Within r²SCAN+rVV10, rhenium cluster (n = 2) on a bare GaAs(110) substrate (lowest flat-lying form) (remark: may include a change of the surface itself; an atom lies within the surface; the flat form isn't level) is found to have a shortest Re-Re bond length in the cluster of 2.21 Å, a closest contact with a surface Ga atom of 2.41 Å, a Q_Bader of the cluster of 0.24 e, a total Hirshfeld spin moment of the cluster of 0.4 Bohr magnetons and an E_adh (vs. isolated cluster at its as-adsorbed geometry, positive if bound) of 6.16 eV.
Within r²SCAN+rVV10, Re_3 cluster on monolayer MoS2 (lowest flat-lying form) is found to have a shortest Re-Re bond length in the cluster of 2.19 Å, a closest contact with a surface S atom of 2.19 Å, a Q_Bader of the cluster of 1.18 e, a total Hirshfeld spin moment of the cluster of 0.9 Bohr magnetons and an E_adh (vs. isolated cluster at its as-adsorbed geometry, positive if bound) of 4.24 eV.